DFT results

At the PBE level, Ni4GaGe3 [Pmc21] shows a lattice constant a of 3.823 angstrom, a lattice constant b of 11.52 angstrom and a lattice constant c of 4.957 angstrom.
As measured, Re (P63/mmc) has a band gap of 0 eV (a metal, no gap). At the LDA level, hcp rhenium [P6₃/mmc] shows a calculated band gap E_g of 0.00 eV.